First-principles data

Formula & Space group & Case & Method & Result \\
\hline
orthorhombic CoIBr & I2$_1$2$_1$2$_1$ & - & r²SCAN+U & net magnetic moment μ 0.00 Bohr magnetons per atom \\
monoclinic V$_2$TaC$_2$ & C2/m & - & r²SCAN & formation energy per atom -0.57 eV per atom \\
monoclinic Mo$_3$FeS$_8$ & Pm & double counting: fixed, bands: r2scan, kelvin: 600 & r²SCAN+DMFT at 600 K with a fixed double counting & percentage of magnetic-ion-derived states at the poorer edge of the DMFT gap E$_g$, reported as 0 if E$_g$ is zero or set by a wide band 0.00 % \\
Al2SnSi2 & Pmm2 & - & r²SCAN & formation energy per atom 0.06 eV per atom \\
Ni3RuSb3 & Cmcm & - & r²SCAN+rVV10 & mass per unit volume 9.43 g/cm^3; E$_{compound}$ − E$_{competing}$ phases 110 meV atom⁻¹; cohesive energy of the solid 4.38 eV per atom; N(E$_F$) 0.52 per eV per atom \\
orthorhombic Ti$_2$HfSe$_4$ & Pnnm & - & r²SCAN with spin-orbit coupling & E$_{inv}$ (r2SCAN, negative for inverted bands) -0.55 eV \\
RuO(OH) & Pmn21 & - & r²SCAN & mass per unit volume 6.65 g/cm^3; E$_{compound}$ − E$_{competing}$ phases 68 meV atom⁻¹; cohesive energy of the solid 4.57 eV per atom; N(E$_F$) 0.27 per eV per atom \\
TaNb2Te5 & C2/m & - & r²SCAN+rVV10 & mass per unit volume 8.06 g/cm^3; E$_{compound}$ − E$_{competing}$ phases 22 meV atom⁻¹; cohesive energy of the solid 4.79 eV per atom; N(E$_F$) 0.31 per eV per atom \\
tetragonal Bi$_5$Ni$_2$ScY$_2$ & P$\bar{4}$m2 & - & r²SCAN+rVV10 & cell volume per atom 24.6 Å^3/atom \\
V3O4 & Fd-3m & - & r²SCAN & formation energy per atom -2.55 eV per atom \\
tetragonal MoSr$_2$O$_4$ & I4/mmm & - & r²SCAN+U & formation energy per atom -2.77 eV per atom \\
LiFe4N4 & P-43m & - & r²SCAN & B$_0$ 153 GPa \\